Calculated properties

At the hybrid DFT (HSE06) level, AlB3N4 in P-43m (-1.5% uniaxial strain along [110], other dimensions held) shows a calculated minimum direct energy gap of 4.853 eV.

At the hybrid DFT (HSE06) level, NiAs-type MgSe (biaxial ε_∥ = +1.5%, (0001) plane) shows a calculated minimum direct energy gap of 3.199 eV, a strain energy E_s of 4.409 meV/atom and a mean biaxial stress (tension positive) of 2.212 GPa. Experimentally, unstrained MgSe (zinc blende, F-43m) has a band gap of 4.05 eV (300 K).

At the rVV10 level, Pb2MgI6 in P-31m, trigonal shows a calculated minimum direct energy gap of 2.303 eV.

At the hybrid DFT (HSE06) level, Cs2CaCd2Se4 in C2/m, monoclinic shows a calculated minimum direct energy gap of 2.506 eV.

According to DD-r2SCANH, Sc2InAlN4 in R-3m (-1.5% biaxial strain in the (0001) plane) has a calculated minimum direct energy gap of 3.264 eV.

At the hybrid DFT (HSE06) level, Ga4PAsSb2 in R3m (at 4.5 GPa) (remark: doubtful) shows a calculated minimum direct energy gap of 0.269 eV.

At the DFT (r2SCAN) level, BeHgSn2As4 in I-4, tetragonal (remark: doubtful: the gap is so narrow that the bands may be crossed or inverted) shows a calculated minimum direct energy gap of 0.135 eV.

According to DFT (PBEsol), BeMg3SeTe3 in P3m1 has a calculated minimum direct energy gap of 1.785 eV.

At the DD-PBE0 level, CaGeS2 in Pm, monoclinic (lattice parameters set to CaGeSe2 values) shows a calculated minimum direct energy gap of 1.399 eV.

At the r2SCAN+SOC level, In4AlSb5 in R3m, rhombohedral (remark: doubtful: the gap is so narrow that the bands may be crossed or inverted) shows a calculated minimum direct energy gap of 0.101 eV.

At the PBE0 level, Mg2STe in P3m1, trigonal (at a pressure of 2 GPa) shows a calculated minimum direct energy gap of 3.106 eV.

According to DD-PBE0, Ag2CdSiSe3Te in Cm, monoclinic has a calculated minimum direct energy gap of 1.125 eV.

At the r2SCAN+D4 level, AgNCO in Cmcm, orthorhombic shows a calculated minimum direct energy gap of 2.616 eV.

At the TASK level, La2Ga2O2Se3S in Pmc21, orthorhombic shows a calculated minimum direct energy gap of 2.697 eV.

According to hybrid DFT (HSE06), RbKCaSnO4 in P2/m, monoclinic has a calculated minimum direct energy gap of 3.790 eV.

At the SCAN level, AgGeP in R3m, rhombohedral (lattice parameters set to AuGeP values) shows a calculated minimum direct energy gap of 1.393 eV.

At the r2SCANh level, Sr2ScO3Cl in P4/nmm (+1.5% uniaxial strain along [110]) shows a calculated minimum direct energy gap of 5.607 eV.

At the CAM-B3LYP level, 3R-CuAlO2 (uniaxial strain ∥ [0001]: +1%) shows a calculated minimum direct energy gap of 7.184 eV.

At the hybrid DFT (HSE06) level, SrLaAuSTe2 in Cmcm, orthorhombic (biaxial ε_∥ = -1.6%, (001) plane) shows a calculated minimum direct energy gap of 1.478 eV.

According to HSE06+D3(BJ), SrBi2O4 in R-3m, rhombohedral (uniaxial [11-20] strain of +4.5%, laterally clamped) has a calculated minimum direct energy gap of 3.560 eV, a strain energy E_s of 14.24 meV/atom and a σ (uniaxial, tension positive) of 5.202 GPa.

According to DSH, SrCa2O3 in P-3m1, trigonal (at a pressure of 6 GPa) has a calculated minimum direct energy gap of 6.936 eV.

At the r2SCAN+D3(BJ) level, CF5NS2 in P-1, triclinic (at a pressure of 1 GPa) shows a calculated minimum direct energy gap of 3.607 eV.

At the hybrid DFT (HSE06) level, alpha-PbBiVO5 (at a pressure of 7.5 GPa) shows a calculated minimum direct energy gap of 3.905 eV.

At the WC level, ScGa2AlN4 in Amm2, orthorhombic (uniaxial strain ∥ [100]: -0.75%) shows a calculated minimum direct energy gap of 2.513 eV.